Simulation summary

[r2SCAN+rVV10] SiHCl₃ on the bare copper (100) surface, molecular adsorption, coverage 0.99 nm⁻² (remark: at best metastable, as a reacted form is lower in r2SCAN+rVV10): closest bonding distance of adsorbate H to surface Cu = 1.89 angstrom, largest change in Si-H bond length on adsorption = 0.035 angstrom, largest change in Si-Cl bond length on adsorption = 0.009 angstrom